Calculated properties

Formula	Space group	Method	Remark	Result
CaPbBr4	P21/c	HSE06	-	calculated E$_{g}$^dir 3.79 eV
BaPbF6	P1	r2SCAN+rVV10	-	calculated E$_{g}$^dir 3.24 eV
tetragonal BaCsP	P4/nmm	HSE06	-	calculated E$_{g}$^dir 1.62 eV
BiCdO2Br	Cmcm	HSE06	-	calculated E$_{g}$^dir 3.27 eV; density 7.32 g/cm³; signed distance to the hull of all other phases (positive above) 63 meV per atom
trigonal HHgSbSr	P3m1	HSE06	-	calculated E$_{g}$^dir 0.79 eV
orthorhombic CsH$_{4}$O$_{5}$Sb	I222	HSE06	-	calculated E$_{g}$^dir 5.12 eV; density 4.42 g/cm³
tetragonal BiCl$_{2}$LaO$_{2}$	P4/nmm	HSE06	-	calculated E$_{g}$^dir 4.46 eV
tetragonal MgNaSb	P4/nmm	HSE06	-	calculated E$_{g}$^dir 1.73 eV; density 3.40 g/cm³; signed distance to the hull of all other phases (positive above) -118 meV per atom
orthorhombic CuHfKSe$_{4}$Zn	Ama2	HSE06	-	calculated E$_{g}$^dir 2.82 eV
Hg2SbF7	C2/m	HSE06	-	calculated E$_{g}$^dir 3.99 eV
Pr6O8Se	P-31m	HSE06	4f levels left out	calculated E$_{g}$^dir 4.43 eV
triclinic CsHgSiTe$_{3}$	P$\bar{1}$	PBEsol	-	calculated E$_{g}$^dir 1.03 eV